Calculations on the (110) surface plane of Mg3PtAu2 (space group P4/mmm) (9.0 Å film) with HSE12s (remark: doubtful: it includes the strain energy of another functional's geometry) yield a surface energy of 1.00 J/m².

Calculations on the (10-11) surface plane of CoPt2Al4 (space group R-3m) (10.7 Å film) with r2SCAN+rVV10 (remark: doubtful: it includes the strain energy of another functional's geometry) yield a surface energy of 2.18 J/m².

With r2SCAN, we obtain for the (10-10) surface plane of diindium sulfide (space group P31m) (5.7 Å film) a surface energy of 0.26 J/m².

Calculations on the (110) surface plane of FePdAl2 (space group P4/mmm) (8.3 Å film) with SevenNet-l3i5 (machine-learned potential) yield a surface energy of 1.70 J/m².

Calculations on the (11-20) surface plane of In4PAs3 (space group R-3m) (9.9 Å film) with LDA (remark: doubtful: it includes the strain energy of another functional's geometry) yield a surface energy of 0.75 J/m².

With LDA, we obtain for the (11-20) surface plane of Sc4Ag2ZnGa (space group R-3m) (7.1 Å film) (remark: doubtful: it includes the strain energy of another functional's geometry) a surface energy of 1.45 J/m².

Calculations on the (11-20) surface plane of In2Ga2P3As (space group P3m1) (4.0 Å film) with r2SCAN yield a surface energy of 0.50 J/m².

With r2SCAN+SOC, we obtain for the (110) surface of HfTa3Si2 (space group Fmm2) (8.8 Å film) (remark: doubtful: it includes the strain energy of another functional's geometry) a surface energy of 2.54 J/m².

Calculations on the (11-20) surface plane of YIr2O6 (space group P-31m) (5.2 Å film) with MACE-MPA-0 (machine-learned potential) (remark: not the ground state) yield a surface energy of 1.01 J/m².

With MACE-MPA-0 (machine-learned potential), we obtain for the (10-10) surface plane of Ca6Pd2Ge (space group P-62m) (6.7 Å film) a surface energy of 0.47 J/m².

Calculations on the (010) surface plane of ZrTiSi4 (space group P-1) (5.0 Å film) with PBEsol yield a surface energy of 1.76 J/m².

Calculations on the (100) surface of LiCl (space group P42/mnm) (13.1 Å film) with PBEsol yield a surface energy of 0.18 J/m².

With r2SCAN, we obtain for the (10-10) surface of BaPd2Au (space group R-3m) (8.0 Å film) a surface energy of 1.08 J/m².

Calculations on the (101) surface plane of Mn2Co4Ga2C (space group I4/mmm) (4.2 Å film) with HSE06 (remark: doubtful: it includes the strain energy of another functional's geometry) yield a surface energy of 1.34 J/m².

With vdW-DF, we obtain for the (10-10) surface plane of In2GaN3 (space group P-3m1) (11.0 Å film) (remark: doubtful: it includes the strain energy of another functional's geometry) a surface energy of 1.62 J/m².

With r2SCAN+rVV10, we obtain for the (110) surface plane of FrRbMnF6 (space group F-43m) (9.4 Å film) (remark: doubtful: it includes the strain energy of another functional's geometry) a surface energy of 0.21 J/m².

With HSE12s, we obtain for the (11-20) surface plane of Ti2AgAl3 (space group P3m1) (4.4 Å film) (remark: doubtful: it includes the strain energy of another functional's geometry) a surface energy of 1.48 J/m².

With r2SCAN+SOC, we obtain for the (010) surface plane of BaZn2Al5 (space group Immm) (11.0 Å film) a surface energy of 0.88 J/m².

Calculations on the (010) surface plane of YScIn2N4 (space group P21/m) (8.3 Å film) with HSE06 yield a surface energy of 2.19 J/m².

With PBEsol, we obtain for the (100) surface plane of niobium diarsenide (space group C2/m) (12.2 Å film) a surface energy of 1.67 J/m².

With PET-OMat-S (machine-learned potential), we obtain for the (100) surface of NbFeGe (space group Pnma) (12.5 Å film) a surface energy of 2.33 J/m².

Calculations on the (11-20) surface plane of PdWP2 (space group P63/mmc) (8.5 Å film) with r2SCAN yield a surface energy of 1.79 J/m².

With PBEsol, we obtain for the (110) surface plane of Ca5ZnIn4 (space group P4/mmm) (10.7 Å film) (remark: doubtful: the cells may differ in a second way, such as a distortion that only some of them made, so their differences needn't come from the stated change) a surface energy of 0.71 J/m².

With r2SCAN+SOC, we obtain for the (0001) surface plane of La2Y3 (space group R-3m) (14.5 Å film) a surface energy of 1.06 J/m².

With PBEsol, we obtain for the (001) surface plane of Ti3Rh2Pt2 (space group C2/m) (12.6 Å film) a surface energy of 2.27 J/m².

Calculations on the (100) surface plane of Tl2MnSnTe4 (space group I-42m) (4.2 Å film) with MACE-MPA-0 (machine-learned potential) (remark: not the ground state) yield a surface energy of 0.11 J/m².

Calculations on the (001) surface of GaO (space group P41212) (11.2 Å film) with r2SCAN+SOC yield a surface energy of 1.76 J/m².

Calculations on the (010) surface plane of Ga2V2O7 (space group C2/m) (8.5 Å film) with r2SCAN yield a surface energy of 0.99 J/m².

Calculations on the (001) surface of Nb2Co7 (space group C2/m) (11.7 Å film) with PBEsol yield a surface energy of 2.78 J/m².

Calculations on the (101) surface plane of Mg2GeSe4 (space group I-42m) (15.7 Å film) with r2SCAN yield a surface energy of 0.35 J/m².

With PBEsol, we obtain for the (100) surface plane of LaCo2SiP (space group I4mm) (5.9 Å film) a surface energy of 1.70 J/m².

Calculations on the (11-20) surface of Co3Ni (space group R-3m) (3.7 Å film) with SevenNet-l3i5 (machine-learned potential) yield a surface energy of 2.50 J/m².